DFT results

Boltzmann equation in r²SCAN+U predicts that SnVO5P [P-1, #2] (remark: without scattering by spins) has a r2SCAN+U anisotropy ratio (max/min) of the lattice thermal conductivity at 300 K of 1.32, a lattice thermal conductivity along the least conductive direction at 300 K (r2SCAN+U) of 2.10 W m-1 K-1 and a r2SCAN+U BTE lattice thermal conductivity κ_lat at 300 K, averaged over x, y and z of 2.51 W m-1 K-1.